Simulation summary

cubic Mo (Im-3m), substitutional Al dopant (Al_{Mo})
functional: PBEsol + defect scattering theory
dρ_0/dc (c → 0): 4.92 μΩ cm per at.%

amorphous In-Ga-Zn oxide (In:Ga:Zn = 3:1:1), O atom (neighbours Ga at 1.83 Å (which has 3 O), In at 2.10 Å (6 O), In at 2.21 Å (5 O); 3.01 Å from the defect) at an O vacancy (charge +1; the missing O was bonded to 2 In, 1 Ga and 1 Zn; nearest metals Ga at 1.6 Å, In at 2.2 Å, In at 2.3 Å, Zn at 2.6 Å and Ga at 3.2 Å)
functional: LAK on r2SCAN geometries
remark: not checked against measurements; a learned potential made the glass; the structure isn't a minimum in HSE06; it may ionize in a larger cell; this form is never the stable one in HSE06
¹⁷O Fermi contact term: -45.8 MHz
smallest-magnitude principal component of the oxygen-17 hyperfine interaction: -36.8 MHz
principal ¹⁷O hyperfine coupling constant of intermediate magnitude: -37.0 MHz
principal ¹⁷O HFCC (largest in magnitude): -63.6 MHz